formula; symmetry; method; result; lab value
trigonal Mn2CaN2; P-3m1; r2SCAN; "crystallographic density Dx 4.68 g/cm^3; energy of cohesion 4.36 eV atom⁻¹"; -
orthorhombic Cr2O5Te; Ama2; r²SCAN+U; "crystallographic density Dx 5.19 g/cm^3; formation energy with respect to competing phases 182 meV per atom"; -
Cs2Pd; P63/mmc; r²SCAN+rVV10; "crystallographic density Dx 5.33 g/cm^3; energy of cohesion 1.95 eV atom⁻¹"; -
cubic CuNaSe; F-43m; r2SCAN; "crystallographic density Dx 4.97 g/cm^3; energy of cohesion 3.04 eV atom⁻¹"; -
cubic chromium oxyhydroxide; P213; PBE; "crystallographic density Dx 4.64 g/cm^3; formation energy with respect to competing phases 119 meV per atom; energy of cohesion 4.67 eV atom⁻¹"; CrO(OH) (bracewellite, Pnma): density = 4.286 g/cm³ (calculated from X-ray cell)
cubic LiSiB; F-43m; r2SCAN; "crystallographic density Dx 2.28 g/cm^3; energy of cohesion 3.92 eV atom⁻¹"; -
Co2Cr9S16; R3m; r2SCAN; "crystallographic density Dx 3.76 g/cm^3; formation energy with respect to competing phases 46 meV per atom; energy of cohesion 4.19 eV atom⁻¹; density of states at the Fermi energy 0.10 per eV per atom"; -
orthorhombic CsPS3; Immm; r2SCAN; "crystallographic density Dx 2.73 g/cm^3; formation energy with respect to competing phases -86 meV per atom; energy of cohesion 3.43 eV atom⁻¹"; -
orthorhombic CoAsO4; Cmcm; r²SCAN+U; "crystallographic density Dx 4.79 g/cm^3; formation energy with respect to competing phases 46 meV per atom"; -
orthorhombic Ni2Co7Ca3B6; Cmmm; r2SCAN; "crystallographic density Dx 6.17 g/cm^3; formation energy with respect to competing phases 40 meV per atom; energy of cohesion 5.01 eV atom⁻¹; density of states at the Fermi energy 0.42 per eV per atom"; -
LaB3C3 clathrate; -; r2SCAN; "crystallographic density Dx 5.81 g/cm^3; formation energy with respect to competing phases 306 meV per atom; energy of cohesion 6.61 eV atom⁻¹"; -
hexagonal GaInZnS4; P63mc; r²SCAN+rVV10; "crystallographic density Dx 4.22 g/cm^3; formation energy with respect to competing phases 84 meV per atom; energy of cohesion 3.59 eV atom⁻¹"; -
tetragonal Au2BaO4; I41/a; PBE; "crystallographic density Dx 8.92 g/cm^3; energy of cohesion 4.01 eV atom⁻¹"; -
monoclinic HfZnO2F2; P2/c; r²SCAN+rVV10; "crystallographic density Dx 7.24 g/cm^3; formation energy with respect to competing phases 63 meV per atom; energy of cohesion 5.82 eV atom⁻¹"; -
cubic MgCeF6; Fm-3m; r²SCAN+rVV10; "crystallographic density Dx 3.27 g/cm^3; formation energy with respect to competing phases 64 meV per atom; energy of cohesion 5.32 eV atom⁻¹"; -
monoclinic MoCrO4; Pm; r²SCAN+U; "crystallographic density Dx 5.23 g/cm^3; formation energy with respect to competing phases 63 meV per atom"; -
cubic Pd2SbTe; Fm-3m; r2SCAN; "crystallographic density Dx 9.62 g/cm^3; formation energy with respect to competing phases 267 meV per atom; energy of cohesion 3.39 eV atom⁻¹; density of states at the Fermi energy 0.22 per eV per atom"; -
orthorhombic ordered Ta0.5Nb0.5Be2; Immm; r2SCAN; "crystallographic density Dx 7.47 g/cm^3; formation energy with respect to competing phases 26 meV per atom; energy of cohesion 5.15 eV atom⁻¹; density of states at the Fermi energy 0.32 per eV per atom"; -
Cs2TiBr6; Fm-3m; PBE; "crystallographic density Dx 3.87 g/cm^3; formation energy with respect to competing phases -51 meV per atom; energy of cohesion 3.21 eV atom⁻¹"; -
monoclinic BiNa2O3; C2; r2SCAN; "crystallographic density Dx 6.09 g/cm^3; formation energy with respect to competing phases 20 meV per atom; energy of cohesion 3.66 eV atom⁻¹"; -
LuMn2B2; I4/mmm; PBE; "crystallographic density Dx 9.03 g/cm^3; formation energy with respect to competing phases 17 meV per atom; energy of cohesion 5.33 eV atom⁻¹; density of states at the Fermi energy 0.42 per eV per atom"; -
orthorhombic RuTiMn2O6; Ibca; r²SCAN+U; "crystallographic density Dx 5.32 g/cm^3; formation energy with respect to competing phases 65 meV per atom; density of states at the Fermi energy 0.07 per eV per atom"; -
Sc2NbC2; P-3m1; r2SCAN; "crystallographic density Dx 4.71 g/cm^3; formation energy with respect to competing phases -33 meV per atom; density of states at the Fermi energy 0.35 per eV per atom"; -
rhombohedral PtZnO3; R-3; vdW-DF-cx; crystallographic density Dx 9.44 g/cm^3; -